We ran HSE06 with spin–orbit coupling on holes in ferroelectric LiNbO3 in R3c and found that its Seebeck coefficient (1e+18 cm⁻³ doping, 900 K) is 907 uV/K, its Seebeck coefficient (1e+19 cm⁻³ doping, 900 K) is 708 uV/K, its Seebeck coefficient (1e+20 cm⁻³ doping, 900 K) is 510 uV/K and its Seebeck coefficient (1e+21 cm⁻³ doping, 900 K) is 314 uV/K.
We ran r2SCAN with spin–orbit coupling on positive charge carriers (holes) in Ba(SCN)Cl in P2₁/m and found that its Seebeck coefficient (1e+18 cm⁻³ doping, 900 K) is 816 uV/K, its Seebeck coefficient (1e+19 cm⁻³ doping, 900 K) is 618 uV/K, its Seebeck coefficient (1e+20 cm⁻³ doping, 900 K) is 420 uV/K and its Seebeck coefficient (1e+21 cm⁻³ doping, 900 K) is 222 uV/K.